tetragonal MnAu5Al intermetallic (No. 123), neutral Mn vacancy, 28-atom cell, chemical potentials of the pure elements
functional: SevenNet-0 (machine-learned potential)
formation energy E_f: 0.22 eV

tetragonal RuPt2 intermetallic (No. 139), neutral H interstitial, supercell size: 27 atoms, chemical potential limit: Ru-rich
functional: hybrid DFT (HSE06)
remark: doubtful: it includes the strain energy of another functional's geometry
formation energy E_f: 0.70 eV

rhombohedral Al4In4PAs7 (No. 160), neutral Al vacancy (site 3 of 4), 48-atom cell, chemical potentials of the pure elements
functional: hybrid DFT (HSE06)
remark: doubtful: it includes the strain energy of another functional's geometry
formation energy E_f: 3.93 eV

triclinic AlIn6As5Sb2 (No. 1), neutral interstitial In, 28-atom cell, chemical potentials of the pure elements
functional: hybrid DFT (HSE06)
remark: doubtful: it includes the strain energy of another functional's geometry
formation energy E_f: 3.00 eV